{"compound": "Al₅Co₆Ti", "space_group": "#65", "system": "neutral cobalt-on-aluminum antisite (Co_{Al}) (site 1 of 3), periodic cell with 36 atoms", "method": "DFT (r2SCAN)", "average outward movement of the atoms coordinating the defect site [Å]": -0.032, "maximum host-atom displacement Δr_max [Å]": 0.038}
{"compound": "germanium(IV) selenide", "space_group": "#122", "system": "neutral selenium-on-germanium antisite (Se_{Ge}), periodic cell with 30 atoms", "method": "DFT (r2SCAN)", "average outward movement of the atoms coordinating the defect site [Å]": 0.127, "maximum host-atom displacement Δr_max [Å]": 0.506}
{"compound": "SnNiCuAg", "space_group": "#11", "system": "neutral tin vacancy (V_{Sn}), periodic cell with 32 atoms", "method": "DFT (r2SCAN)", "average outward movement of the atoms coordinating the defect site [Å]": -0.293, "maximum host-atom displacement Δr_max [Å]": 2.543}
{"compound": "InAl2P3", "space_group": "P3m1", "system": "neutral Al vacancy (site 1 of 4), 48-atom cell", "method": "DFT (r2SCAN)", "average outward movement of the atoms coordinating the defect site [Å]": 0.036, "maximum host-atom displacement Δr_max [Å]": 0.075}
{"compound": "InCu₃Au₄", "space_group": "#12", "system": "neutral copper-on-gold antisite (Cu_{Au}), periodic cell with 32 atoms", "method": "DFT (r2SCAN)", "average outward movement of the atoms coordinating the defect site [Å]": -0.076, "maximum host-atom displacement Δr_max [Å]": 0.164}
{"compound": "Al₂Mo₄WTa", "space_group": "#166", "system": "neutral aluminum vacancy (V_{Al}), periodic cell with 32 atoms", "method": "DFT (r2SCAN)", "average outward movement of the atoms coordinating the defect site [Å]": -0.403, "maximum host-atom displacement Δr_max [Å]": 0.726}
{"compound": "ZnRh₃Ca₂", "space_group": "#166", "system": "neutral rhodium vacancy (V_{Rh}), periodic cell with 24 atoms", "method": "DFT (r2SCAN)", "average outward movement of the atoms coordinating the defect site [Å]": 0.014, "maximum host-atom displacement Δr_max [Å]": 0.065}
{"compound": "GaAl7N4P4", "space_group": "Cm", "system": "neutral P vacancy (site 4 of 4), 48-atom cell", "method": "DFT (r2SCAN)", "average outward movement of the atoms coordinating the defect site [Å]": -0.251, "maximum host-atom displacement Δr_max [Å]": 0.342}
{"compound": "bromine(I) chloride", "space_group": "#63", "system": "neutral chlorine-on-bromine antisite (Cl_{Br}), periodic cell with 32 atoms", "method": "r²SCAN+D3(BJ)", "average outward movement of the atoms coordinating the defect site [Å]": -0.109, "maximum host-atom displacement Δr_max [Å]": 0.109}
{"compound": "Ta₅Ti₅Si₆", "space_group": "#38", "system": "neutral titanium vacancy (V_{Ti}) (8-fold site), periodic cell with 32 atoms", "method": "DFT (r2SCAN)", "average outward movement of the atoms coordinating the defect site [Å]": -0.065, "maximum host-atom displacement Δr_max [Å]": 0.149}
{"compound": "NaBeAs", "space_group": "P63/mmc", "system": "neutral As vacancy, 54-atom cell", "method": "DFT (r2SCAN)", "average outward movement of the atoms coordinating the defect site [Å]": -0.045, "maximum host-atom displacement Δr_max [Å]": 0.045}
{"compound": "IrUSi₃", "space_group": "#107", "system": "neutral silicon-on-iridium antisite (Si_{Ir}), periodic cell with 25 atoms", "method": "DFT-PBEsol", "average outward movement of the atoms coordinating the defect site [Å]": -0.042, "maximum host-atom displacement Δr_max [Å]": 0.439}